formula, space group, case, functional, remark, highest phonon wavenumber at q = 0 (without LO–TO splitting) [cm^-1]
orthorhombic Ga2AlN2As, Imm2, -, DFT-PBEsol, without LO-TO splitting, 640
tetragonal ordered BeS0.5Te0.5, I-42d, "(001) biaxial strain, ε = +1.2%", GAM, without LO-TO splitting, 557